monoclinic SrVO₃F (space group No. 14) by r2SCAN -> total magnetic moment per atom 0.00 Bohr magnetons per atom
MgAl(PO4)F2 (space group Pna21) by r2SCAN -> calculated density 3.45 g/cm3, ΔE vs. competing phases 29 meV/atom, cohesive energy of the solid 5.57 eV/atom
monoclinic SrNiAg (space group No. 11) by r2SCAN -> calculated density 5.83 g/cm3, ΔE vs. competing phases 61 meV/atom, cohesive energy of the solid 3.24 eV/atom, D(EF) 0.64 per eV per atom
monoclinic Mn₅(HAsO₄)₂(AsO₄)₂·4H₂O (space group No. 15) by r2SCAN+U -> bulk modulus K 75 GPa
tetragonal Fe₃Ge (space group No. 139), (1 1 2) face by r2SCAN -> work function φ 4.66 eV
ZrTiO4 (space group Pca21), (100) surface by r2SCAN -> VBM depth below vacuum 7.57 eV
rhombohedral Ca₃Pm₃TlGeN₂ (space group No. 166), (112̄0) face by r2SCAN+rVV10 -> work function φ 2.42 eV
monoclinic CaBi(PO₄)Cl₂ (space group No. 4) by r2SCAN+rVV10 -> calculated density 4.36 g/cm3, cohesive energy of the solid 4.83 eV/atom